Formula; Symmetry; Method; Result
EuPt4B; P6/mmm; r2SCAN; "electrons per atom (filled shells, Eu 5d) 1.7; band centre from the Fermi level (filled shells, Eu 5d) -3.53 eV; electrons per atom (filled shells, Eu 4f) 6.8; band centre from the Fermi level (filled shells, Eu 4f) -0.34 eV; electrons per atom (filled shells, Pt 5d) 8.9; band centre from the Fermi level (filled shells, Pt 5d) -3.38 eV"
hexagonal SrAlSi; P63/mmc, #194; r2SCAN; "electrons per atom (filled shells, Al 3p) 2.5; band centre from the Fermi level (filled shells, Al 3p) -3.18 eV; electrons per atom (filled shells, Si 3p) 3.5; band centre from the Fermi level (filled shells, Si 3p) -2.98 eV"
monoclinic Sc3Cu2In4; C2/m, #12; r2SCAN; "electrons per atom (filled shells, Sc 3d) 1.9; band centre from the Fermi level (filled shells, Sc 3d) -1.63 eV; electrons per atom (filled shells, Cu 3d) 9.7; band centre from the Fermi level (filled shells, Cu 3d) -3.17 eV; electrons per atom (filled shells, In 5s) 1.2; band centre from the Fermi level (filled shells, In 5s) -6.09 eV"
trigonal Ba3LaBi2O9; P-3m1, #164; r2SCAN; "electrons per atom (filled shells, Ba 5p) 5.9; band centre from the Fermi level (filled shells, Ba 5p) -13.05 eV; electrons per atom (filled shells, La 5d) 1.3; band centre from the Fermi level (filled shells, La 5d) -3.81 eV; electrons per atom (filled shells, La 4f) 0.3; band centre from the Fermi level (filled shells, La 4f) -2.89 eV"
tetragonal Fe5Rh2Pt; I4/mmm, #139; r2SCAN; "electrons per atom (filled shells, Fe 3d) 6.6; band centre from the Fermi level (filled shells, Fe 3d) -3.47 eV; electrons per atom (filled shells, Rh 4d) 8.4; band centre from the Fermi level (filled shells, Rh 4d) -3.34 eV; electrons per atom (filled shells, Pt 5d) 9.0; band centre from the Fermi level (filled shells, Pt 5d) -4.59 eV"
orthorhombic ordered ScSb0.75P0.25; Cmmm, #65; r2SCAN; "electrons per atom (filled shells, P 3p) 4.2; band centre from the Fermi level (filled shells, P 3p) -2.87 eV"
triclinic Rb4SnSiTe6; P1, #1; r²SCAN+rVV10; "electrons per atom (filled shells, Rb 4p) 6.0; band centre from the valence band top (filled shells, Rb 4p) -10.77 eV; electrons per atom (filled shells, Sn 5s) 1.3; band centre from the valence band top (filled shells, Sn 5s) -7.64 eV; electrons per atom (filled shells, Sn 5p) 2.3; electrons per atom (filled shells, Si 3p) 2.5"
tetragonal Mg6AgSn; P4/mmm, #123; r2SCAN; "electrons per atom (filled shells, Ag 4d) 9.9; band centre from the Fermi level (filled shells, Ag 4d) -5.27 eV; electrons per atom (filled shells, Sn 5s) 1.8; band centre from the Fermi level (filled shells, Sn 5s) -7.50 eV; electrons per atom (filled shells, Sn 5p) 4.2; band centre from the Fermi level (filled shells, Sn 5p) -2.76 eV"
CuAl2Se4; P-42m; r2SCAN; "electrons per atom (filled shells, Cu 3d) 9.6; band centre from the Fermi level (filled shells, Cu 3d) -1.91 eV; electrons per atom (filled shells, Al 3p) 1.7; electrons per atom (filled shells, Se 4p) 4.6; band centre from the Fermi level (filled shells, Se 4p) -2.74 eV"
Y2AuAl6Si4; R-3m; r2SCAN; "electrons per atom (filled shells, Y 4d) 2.1; band centre from the Fermi level (filled shells, Y 4d) -3.01 eV; electrons per atom (filled shells, Au 5d) 9.5; band centre from the Fermi level (filled shells, Au 5d) -6.91 eV; electrons per atom (filled shells, Al 3p) 2.0; band centre from the Fermi level (filled shells, Al 3p) -4.72 eV"
Ru2BrCl5; Pmmn; r²SCAN+rVV10; "electrons per atom (filled shells, Ru 4d) 6.7; band centre from the Fermi level (filled shells, Ru 4d) -2.58 eV; electrons per atom (filled shells, Br 4p) 5.1; band centre from the Fermi level (filled shells, Br 4p) -3.23 eV; electrons per atom (filled shells, Cl 3p) 5.2; band centre from the Fermi level (filled shells, Cl 3p) -3.82 eV"
tetragonal Sr8P5Cl; I-4, #82; r²SCAN+rVV10; "electrons per atom (filled shells, P 3p) 5.0; band centre from the valence band top (filled shells, P 3p) -1.05 eV; electrons per atom (filled shells, Cl 3p) 5.7; band centre from the valence band top (filled shells, Cl 3p) -5.54 eV"
monoclinic Y3Au4Zn7; C2/m, #12; r2SCAN; "electrons per atom (filled shells, Y 4d) 2.5; band centre from the Fermi level (filled shells, Y 4d) -2.56 eV; electrons per atom (filled shells, Au 5d) 9.7; band centre from the Fermi level (filled shells, Au 5d) -5.16 eV; electrons per atom (filled shells, Zn 3d) 10; band centre from the Fermi level (filled shells, Zn 3d) -7.55 eV"
rhombohedral NaLi2TlF6; R3, #146; r2SCAN; "electrons per atom (filled shells, Tl 6s) 0.6; band centre from the valence band top (filled shells, Tl 6s) -4.31 eV; electrons per atom (filled shells, Tl 6p) 0.5; band centre from the valence band top (filled shells, Tl 6p) -2.21 eV; electrons per atom (filled shells, F 2p) 5.7; band centre from the valence band top (filled shells, F 2p) -1.18 eV"
monoclinic BaBiBS4; C2/m, #12; r2SCAN; "electrons per atom (filled shells, S 3p) 4.7; band centre from the valence band top (filled shells, S 3p) -1.94 eV"
orthorhombic NbZnGa; Amm2, #38; r2SCAN; "electrons per atom (filled shells, Ga 4p) 2.6; band centre from the Fermi level (filled shells, Ga 4p) -4.08 eV"